Computed values

Zr<sub>4</sub>Rh<sub>4</sub>Bi<sub>3</sub>Sb [P-43m] by r2SCAN => hole mass (harmonic mean over directions) 0.357 m_e, highest zone-centre vibration of the computed cell 209.1 cm⁻¹, energy of mixing from ZrRhSb and ZrRhBi in the F-43m structure 1.422 meV/atom
Cs<sub>2</sub>AcLaSe<sub>2</sub>S<sub>2</sub> [P2/m] by r2SCAN+SOC => hole mass (harmonic mean over directions) 0.660 m_e, energy of mixing from Cs2AcLaS4 and Cs2AcLaSe4 in the P2/m structure 12.60 meV/atom
B2Al2PSb2As [C2] by r2SCAN-L => hole mass (harmonic mean over directions) 0.247 m_e
K<sub>2</sub>C<sub>4</sub>N<sub>4</sub>IBr [C2/m] by SCAN+rVV10 (remark: doubtful) => hole mass (harmonic mean over directions) 1.710 m_e
BaPb<sub>2</sub>O<sub>3</sub> [Immm] by LDA => hole mass (harmonic mean over directions) 0.333 m_e
KAuH2 [R-3m] by PBEsol => hole mass (harmonic mean over directions) 0.740 m_e, shear modulus (Hill average) 3.42 GPa, Young's modulus (Hill average) 9.42 GPa, elastic constant C11 15.83 GPa, elastic constant C12 9.51 GPa
La<sub>4</sub>Se<sub>3</sub>S<sub>3</sub> [Pmc2<sub>1</sub>] by PBEsol => hole mass (harmonic mean over directions) 0.623 m_e, shear modulus (Hill average) 32.99 GPa, Young's modulus (Hill average) 85.55 GPa, highest zone-centre vibration of the computed cell 274.0 cm⁻¹, energy of mixing from La2S3 and La2Se3 in the Pnma structure 12.51 meV/atom, Poisson's ratio (Hill average) 0.297
NaAg<sub>2</sub>BiBr<sub>3</sub>Cl<sub>3</sub> [P1] by r2SCAN (remark: doubtful) => hole mass (harmonic mean over directions) 1.787 m_e
CaIn2SnO6 [R3] by PBEsol => hole mass (harmonic mean over directions) 2.990 m_e, shear modulus (Hill average) 60.51 GPa, Young's modulus (Hill average) 159.9 GPa, elastic constant C11 253.6 GPa, elastic constant C12 132.9 GPa
In<sub>2</sub>Ga<sub>2</sub>AlN<sub>5</sub> [R3m] by BEEF-vdW => hole mass (harmonic mean over directions) 0.253 m_e
Y<sub>3</sub>Tl<sub>3</sub>S<sub>3</sub>TeSe<sub>2</sub> [Cm] by rev-vdW-DF2 => hole mass (harmonic mean over directions) 0.324 m_e
NaAlSnTe<sub>3</sub>Se [P1] by AM05 => hole mass (harmonic mean over directions) 1.094 m_e, energy of mixing from NaAlSnSe4 and NaAlSnTe4 in the I-4 structure 1.218 meV/atom
ZnAlPSe [R3m] by BEEF-vdW => hole mass (harmonic mean over directions) 0.328 m_e
KLiSe6At2 [R3] by r2SCAN => hole mass (harmonic mean over directions) 0.622 m_e
SrWS<sub>4</sub> [I4<sub>1</sub>/a] by mBEEF => hole mass (harmonic mean over directions) 1.750 m_e
PbZnSe<sub>2</sub> [I-42d] by PBEsol => hole mass (harmonic mean over directions) 1.114 m_e
SrAlInSnO<sub>6</sub> [R3] by HLE17 (remark: doubtful) => hole mass (harmonic mean over directions) 3.005 m_e
CaSn<sub>2</sub>Te<sub>3</sub> [P-3m1] by r2SCAN => hole mass (harmonic mean over directions) 0.129 m_e
CsScC2S6 [R-3, rhombohedral] by r2SCAN (remark: doubtful) => hole mass (harmonic mean over directions) 1.260 m_e
BaIn2S2Se2 [Cccm] by PBEsol => hole mass (harmonic mean over directions) 0.631 m_e, shear modulus (Hill average) 16.63 GPa, Young's modulus (Hill average) 42.24 GPa, Poisson's ratio (Hill average) 0.270, longitudinal speed of sound in a polycrystal 3.311 km/s
MgCd<sub>3</sub>Te<sub>2</sub>S<sub>2</sub> [Fmm2] by r2SCAN => hole mass (harmonic mean over directions) 0.350 m_e, highest zone-centre vibration of the computed cell 316.4 cm⁻¹, energy of mixing from MgCd3Te4 and MgCd3S4 in the I-42m structure 41.02 meV/atom
SrMg5Sb4 [P-3m1] by LDA => hole mass (harmonic mean over directions) 0.191 m_e
LiAlSe2O8 [C2/m, monoclinic] by r2SCAN => hole mass (harmonic mean over directions) 2.035 m_e
SmYO<sub>2</sub>Br<sub>2</sub> [Imma] by HSE06 (remark: doubtful: it relaxed to a cell whose proportions differ from the given one's by over 8%) => hole mass (harmonic mean over directions) 0.958 m_e, largest spin moment on one atom 4.888 μB, energy of mixing from SmOBr and YOBr in the P4/nmm structure 1.491 meV/atom
Sn2HfS2Se4 [P3m1] by vdW-DF3-opt2 => hole mass (harmonic mean over directions) 0.600 m_e
Ir<sub>4</sub>Bi<sub>3</sub>SbP<sub>4</sub> [P1] by r2SCAN => hole mass (harmonic mean over directions) 0.400 m_e, highest zone-centre vibration of the computed cell 458.4 cm⁻¹, energy of mixing from IrSbP and IrBiP in the P21/c structure 6.501 meV/atom
SnMgSeTe [P63mc] by rVV10 => hole mass (harmonic mean over directions) 0.465 m_e, shear modulus (Hill average) 10.00 GPa, Young's modulus (Hill average) 26.95 GPa, elastic constant C11 50.58 GPa, elastic constant C12 26.12 GPa
Li<sub>2</sub>In<sub>2</sub>S<sub>3</sub>Se [C2] by MS0 => hole mass (harmonic mean over directions) 0.660 m_e
Y3MoO6 [R-3] by HSE06 (remark: doubtful) => hole mass (harmonic mean over directions) 4.335 m_e
Rb2AuAgTe2 [C2/m] by PBEsol => hole mass (harmonic mean over directions) 0.747 m_e
YAuSe<sub>2</sub> [R-3m] by r2SCAN => hole mass (harmonic mean over directions) 0.427 m_e
NaVI3 [P63/mmc] by r2SCAN (remark: not the ground state; doubtful) => hole mass (harmonic mean over directions) 4.070 m_e